Simulation summary

Within HSE06, FrCr(SeO4)2 (R-3) is found to have a computed direct gap Eg^dir of 4.81 eV and a computed Eg (with SOC) of 4.79 eV.
Zn3Fe2(SeO3)6 (P21/c) was studied in r2SCAN+U, where its electron effective mass mn* (density of states) equals 24 mₑ, its NC (300 K) equals 3e+21 cm^-3, its energy distance to the next-lowest conduction band with the same spin orientation equals 0.00 eV, its hole mass equals 5.1 mₑ, its density of states effective mass of holes equals 5.0 mₑ and its VB effective density of states at 300 K equals 2.8e+20 cm^-3.
Within r2SCAN, SrAuGa2Ge (Imm2) is found to have a cell volume per atom of 21.4 Å3/atom.
Within r2SCAN, ScNbB4 (Immm) is found to have an interband ε2 at 0.5 eV of 38, an interband ε2 at 0.75 eV of 43, an interband ε2 at 1 eV of 45, an interband ε2 at 1.25 eV of 31, an interband ε2 at 1.5 eV of 25 and an interband ε2 at 2 eV of 19.
Mg2Ni21B6 (Fm-3m) was studied in r2SCAN, where its E_f equals -0.27 eV/atom.
Within r2SCAN, Sr2RuCu3Ge4 (P-4m2) is found to have a d(log moment)/d(log volume) of 4.27 and a bulk modulus under hydrostatic loading of 84.2 GPa.
C8H5NOS2 (Pna21) was studied in r2SCAN+rVV10, where its E above hull equals 258 meV/atom, its cohesive energy (E_coh) equals 5.16 eV/atom and its ρ equals 1.68 g/cm3.
CsCd(NO2)3 (R3) was studied in r2SCAN, where its E_f equals -0.71 eV/atom.
V2OF5 (P1) was studied in r2SCAN+U, where its E above hull equals 0.0 meV/atom and its ρ equals 3.52 g/cm3.
Within r2SCAN, Ti3Nb2Rh2 (I4/mmm) is found to have a bulk elastic modulus of 179 GPa.
MgGa2Sn2 (P4/mbm) was studied in r2SCAN, where its magnitude of CQ(Ga) equals 15.0 MHz, its highest Ga NQR frequency equals 8.00 MHz, its electric field gradient Vzz at Sn equals -3.24 ×10²¹ V/m² and its (Vxx − Vyy)/Vzz at the Sn site equals 0.38.
SrMgAu2Ga (I-4m2) was studied in r2SCAN, where its E_f equals -0.66 eV/atom.